{"compound": "beta-Si3N4 (0001) with 6.0 OH and 6.0 NH groups per nm²", "system": "(benzene)(1,3-cyclohexadiene)ruthenium adsorbed, 1.50 nm² cell, gas at 10 Pa", "method": "transition-state theory on r²SCAN+rVV10", "remark": "not checked against measurements; the slab has a lower form", "log10(θ) at adsorption-desorption equilibrium for the intact molecule, 250 °C, reactions ignored": -7.7}
{"compound": "bare W(110)", "system": "bis(ethylcyclopentadienyl)ruthenium adsorbed on a full inhibitor layer of aniline (bound by aniline → C6H6N* + ½ H2; 2.7 per nm²), 1.48 nm² cell, gas at 10 Pa", "method": "transition-state theory on r²SCAN+rVV10", "remark": "not checked against measurements; with estimated vibrations", "log10(θ) at adsorption-desorption equilibrium for the intact molecule, 250 °C, reactions ignored": -5.3}
{"compound": "bare cubic TaN(100), distorted", "system": "HfCl4 adsorbed on a full inhibitor layer of acetic acid (bound by AcOH → C2H3O2* + ½ H2; 5.2 per nm²), 1.54 nm² cell, gas at 10 Pa", "method": "transition-state theory on r²SCAN+rVV10", "remark": "not checked against measurements; its electronic state is in doubt; the ideal slab's distortion is peculiar to this cell; with estimated vibrations", "log10(θ) at adsorption-desorption equilibrium for the intact molecule, 250 °C, reactions ignored": -10.0}
{"compound": "TiN (100), bare", "system": "MoCl5 adsorbed on a full inhibitor layer of butylsilane (bound by SiH3(nBu) → SiC4H11* + ½ H2; 5.6 per nm²), less one molecule per cell,, 1.78 nm² cell, gas at 10 Pa", "method": "transition-state theory on rev-vdW-DF2//r²SCAN+rVV10", "remark": "not checked against measurements; the adsorbed precursor is ionized, so this holds only at about one per cell; with estimated vibrations", "log10(θ) at adsorption-desorption equilibrium for the intact molecule, 400 °C, reactions ignored": -7.0}
{"compound": "(101)-oriented α-cristobalite SiO2 with surface Si–H species at an areal density of 4.9 nm⁻²", "system": "bis(ethylbenzene)molybdenum adsorbed, 1.63 nm² cell, gas at 10 Pa", "method": "transition-state theory on rev-vdW-DF2//r²SCAN+rVV10", "remark": "not checked against measurements", "log10(θ) at adsorption-desorption equilibrium for the intact molecule, 250 °C, reactions ignored": -9.8}
{"compound": "dimerized Si(100)-(2×1) slab bearing one NH2 per dimer along one side of the row and one H per dimer along the other", "system": "Mo(CO)6 adsorbed, 1.18 nm² cell, gas at 10 Pa", "method": "transition-state theory on HSE06-D3(BJ)//r²SCAN+rVV10", "remark": "not checked against measurements", "log10(θ) at adsorption-desorption equilibrium for the intact molecule, 250 °C, reactions ignored": -8.1}
{"compound": "amorphous Al2O3 with 7.2×10¹⁴ OH/cm²", "system": "MoO2Cl2 adsorbed on a full inhibitor layer of butylsilane (bound by SiH3(nBu) + H* → SiC4H11* + H2; 2.7 per nm²), 1.11 nm² cell, gas at 10 Pa", "method": "transition-state theory on HSE06-D3(BJ)//r²SCAN+rVV10", "remark": "not checked against measurements; one patch of a glass that a learned potential made; the slab has a lower form; with estimated vibrations", "log10(θ) at adsorption-desorption equilibrium for the intact molecule, 400 °C, reactions ignored": -7.2}
{"compound": "amorphous HfO2 with 6.7 OH per nm²", "system": "trimethylindium adsorbed on a full inhibitor layer of (dimethylamino)trimethylsilane (bound by SiMe3(NMe2) + H* → SiC3H9* + C2H7N; 2.5 per nm²), less one molecule per cell,, 1.19 nm² cell, gas at 10 Pa", "method": "transition-state theory on rev-vdW-DF2//r²SCAN+rVV10", "remark": "not checked against measurements; one patch of a glass that a learned potential made; with estimated vibrations", "log10(θ) at adsorption-desorption equilibrium for the intact molecule, 250 °C, reactions ignored": -7.0}
{"compound": "bare Cu(111) surface", "system": "tricarbonyl(1,3-cyclohexadiene)ruthenium adsorbed on a full inhibitor layer of 3-hexyne (bound by hexyne → C6H9* + ½ H2; 2.7 per nm²), 1.48 nm² cell, gas at 10 Pa", "method": "transition-state theory on optB88-vdW//r²SCAN+rVV10", "remark": "not checked against measurements; with estimated vibrations", "log10(θ) at adsorption-desorption equilibrium for the intact molecule, 250 °C, reactions ignored": -8.7}
{"compound": "bare Ru(0001) surface", "system": "tricarbonyl(trimethylenemethane)ruthenium adsorbed on a full inhibitor layer of 1,3-diisopropylimidazol-2-ylidene (bound by IiPr → C9H15N2* + ½ H2; 1.9 per nm²), less one molecule per cell,, 1.57 nm² cell, gas at 10 Pa", "method": "transition-state theory on optB88-vdW//r²SCAN+rVV10", "remark": "not checked against measurements; with estimated vibrations", "log10(θ) at adsorption-desorption equilibrium for the intact molecule, 250 °C, reactions ignored": 0.0}
{"compound": "bare WC(0001) with an outermost W layer", "system": "HfCl4 adsorbed on a full inhibitor layer of aniline (bound by aniline → C6H6N* + ½ H2; 3.4 per nm²), 0.88 nm² cell, gas at 10 Pa", "method": "transition-state theory on rev-vdW-DF2//r²SCAN+rVV10", "remark": "not checked against measurements; the layer has a lower form; with estimated vibrations", "log10(θ) at adsorption-desorption equilibrium for the intact molecule, 250 °C, reactions ignored": -6.8}
{"compound": "bare Mo(110)", "system": "MoCl5 adsorbed on a full inhibitor layer of octylphosphonic acid (bound by OctPO3H2 → PC8H18O3* + ½ H2; 5.9 per nm²), 1.54 nm² cell, gas at 10 Pa", "method": "transition-state theory on optB88-vdW//r²SCAN+rVV10", "remark": "not checked against measurements; the adsorbed precursor is ionized, so this holds only at about one per cell; with estimated vibrations", "log10(θ) at adsorption-desorption equilibrium for the intact molecule, 400 °C, reactions ignored": -4.5}
{"compound": "amorphous MoO3 surface bearing 4.1 OH groups per square nanometer, a model of the native oxide on Mo metal", "system": "bis(ethylcyclopentadienyl)ruthenium adsorbed on a full inhibitor layer of 3-hexyne (bound by hexyne + H* → C6H11*; 2.7 per nm²), 1.46 nm² cell, gas at 10 Pa", "method": "transition-state theory on optB88-vdW//r²SCAN+rVV10", "remark": "not checked against measurements; one patch of a glass that a learned potential made; with estimated vibrations", "log10(θ) at adsorption-desorption equilibrium for the intact molecule, 250 °C, reactions ignored": -6.2}
{"compound": "a-WO3 with 4.1 OH/nm² (W native oxide model)", "system": "HfCl4 adsorbed on a full inhibitor layer of butylphosphonic acid (bound by BuPO3H2 + OH* → PC4H10O3* + H2O; 1.4 per nm²), 1.46 nm² cell, gas at 10 Pa", "method": "transition-state theory on r²SCAN+rVV10", "remark": "not checked against measurements; one patch of a glass that a learned potential made; the adsorbed precursor has a lower state, perhaps behind a barrier; with estimated vibrations", "log10(θ) at adsorption-desorption equilibrium for the intact molecule, 250 °C, reactions ignored": -2.3}
{"compound": "pristine Si–Co–Si trilayer-terminated CoSi2(111)", "system": "MoO2Cl2 adsorbed on a full inhibitor layer of (dimethylamino)trimethylsilane (bound by SiMe3(NMe2) → SiC5H14N* + H*; 2.7 per nm²), 1.10 nm² cell, gas at 10 Pa", "method": "transition-state theory on optB88-vdW//r²SCAN+rVV10", "remark": "not checked against measurements; it binds more strongly between the inhibitors; rates may be too high at low temperature; with estimated vibrations", "log10(θ) at adsorption-desorption equilibrium for the intact molecule, 400 °C, reactions ignored": -8.4}
{"compound": "hydroxylated ZrO2(-111) in the monoclinic phase, with 4.5 bridging OH/nm²", "system": "(benzene)(1,3-cyclohexadiene)ruthenium adsorbed, 1.33 nm² cell, gas at 10 Pa", "method": "transition-state theory on ωB97M-V//r²SCAN+rVV10", "remark": "not checked against measurements", "log10(θ) at adsorption-desorption equilibrium for the intact molecule, 250 °C, reactions ignored": -4.4}
{"compound": "Cu2O(100) with 5.6 bridging OH per nm² (a model of copper's native oxide), carrying the product of O-H* + Mo(NMe2)4 → O-Mo(NMe2)3* + HNMe2", "system": "H2 adsorbed, 1.43 nm² cell, gas at 10 Pa", "method": "transition-state theory on HSE06-D3(BJ)//r²SCAN+rVV10", "remark": "not checked against measurements", "log10(θ) at adsorption-desorption equilibrium for the intact molecule, 250 °C, reactions ignored": -8.3}